With r2SCAN+D3(BJ), we obtain for Sc2Bi2Sb2Se9 (space group Cm) a volume per atom of 27.0 A^3/atom.